First-principles data

Crystal, Case, Method, Remark, Result
gaseous PHCl2, name: dichlorophosphine, B2GP-PLYP-D3(BJ)//ωB97X-D3(BJ), not checked against measurements, IE_ad 9.54 eV; EA (adiabatic) 1.33 eV; anion vertical electron detachment energy (VEDE) 3.73 eV
"amorphous multicomponent oxide with In, Ga and Zn cations in a mole ratio of 5:1:3", "In atom (bonded to 5 O at 2.03 to 2.28 Å), defect-free quenched configuration #3", LAK on r2SCAN geometries, "such values missed their lab check, which had only other elements; a learned potential made the glass", ¹¹⁵In quadrupole coupling C_Q (eQV_zz/h) 175 MHz
bare Ru(0001), "reaction [C5H14NSi]* + CoCp(CO)2 → C5H5* + [C5H14NSi]Co(CO)2* (CoCp(CO)2 = dicarbonyl(cyclopentadienyl)cobalt) at a full inhibitor layer of (dimethylamino)trimethylsilane (bound by SiMe3(NMe2) → SiC5H14N* + ½ H2; 1.9 per nm²), 1.57 nm² cell", r2SCAN+rVV10, "not checked against measurements; from a constrained structure, not a true saddle", ETS − E(separated reactants) 2.06 eV; ΔE‡ (from the adsorbed state) 2.49 eV
clean (100) surface of TiN, "tricarbonyl(trimethylenemethane)ruthenium adsorbed on a full inhibitor layer of pyrrole (bound by pyrrole → C4H4N* + ½ H2; 3.9 per nm²), supercell area of 1.78 nm²", optB88-vdW//r2SCAN+rVV10, not checked against measurements, "adsorption energy of the intact molecule, negative when bound -1.10 eV"